r2SCAN meta-GGA predicts that InMg2Pt2 (P4/mbm, #127) has an imaginary part of the interband dielectric function at 3 eV of 11 and an imaginary part of the interband dielectric function at 5 eV of 5.0.
r2SCAN meta-GGA gives ScSn (Cmcm) an enthalpy of formation of -0.66 eV/atom.